Calculated properties

* ZrS3 in P21/m, Co on the S site (Co_S) (site 1 of 3), 1 out of 24: HSE06 theoretical E_LUMO − E_HOMO 0.529 eV, total spin moment per cell 1 μ_B, maximum spin magnetic moment on a single atom 1.672 μ_B
* ZrSn4S2Se8 in P3m1, neutral Se vacancy (site 5 of 8), 45-atom cell, from the pure elements: rVV10 formation energy E_f 0.90 eV
* RaN2 in C2/c, (010) surface, 8.9 Å film: PBEsol surface energy 0.62 J/m2
* Ti4ZnGeC2 in P-6m2: optB88-vdW density of electronic states g(E) within roughly 0.4 eV on either side of the Fermi level 0.537 states/eV per atom
* W2SiGe3 in Amm2: PET-OMAD-S (machine-learned potential) bulk modulus B 188 GPa
* Ga3P2As in Pm, Te on the As site (Te_As) (site 1 of 2), dopant: Te, 12.5%: N12 theoretical largest spacing between adjacent energy levels near the Fermi level 1.403 eV, theoretical E_LUMO − E_HOMO 0.000 eV
* Zr4Ru in I4/m: HSEsol theoretical bandgap energy 0.00 eV
* Ti4CO5 in C2/m, (100)-oriented surface, 18.3 Å slab: r2SCAN workfunction 3.30 eV
* CsHgInCl6 in P312, (11-20)-oriented surface, 6.8 Å slab: HSE06 electron affinity χ 3.67 eV
* FeNi6Ge in P4/mmm, neutral Ni monovacancy (V_Ni) (next to 4 Fe and 8 Ni), calculated in a cell of 32 atoms: r2SCAN average nearest-neighbor outward relaxation at the defect site -0.028 angstrom, largest displacement of a host atom 0.066 angstrom
* InSbSe in Cm, 2D sheet, thickness of 2 layers: r2SCAN+rVV10 theoretical bandgap energy 1.23 eV
* CoAuCu4Sn6 in C2/m, (100)-oriented surface, 6.2 Å slab: PBEsol workfunction 4.43 eV